Mg10Zn2Sc (space group P1, triclinic), pair in the close arrangement
functional: LDA
electronic density of states near the Fermi level (within about 0.4 eV): 0.414 states/eV per atom
E_int of the pair (< 0 for attraction): 0.126 eV

Co3Ni2AgAl15 (space group Cm, monoclinic)
functional: optB88-vdW
electronic density of states near the Fermi level (within about 0.4 eV): 0.465 states/eV per atom
spin polarization around the Fermi energy: -9.20 %
maximum spin magnetic moment on a single atom: 0.468 Bohr magnetons

ZrTiFe2H2 (space group C2/m, monoclinic)
functional: AM05
electronic density of states near the Fermi level (within about 0.4 eV): 0.679 states/eV per atom

HfTa2TiO8 (space group Cm, monoclinic)
functional: optB88-vdW
electronic density of states near the Fermi level (within about 0.4 eV): 0.271 states/eV per atom